With HSE06, we obtain for NaCuMnTeSe (P3m1) (2/2 superlattice) a calculated band gap of 1.0 eV.

With HSE06, we obtain for rock-salt PbSe (Fm-3m) a calculated band gap of 0.8 eV. Experimentally, PbSe (Fm-3m) has a band gap of 0.28 eV (cubic, 298 K).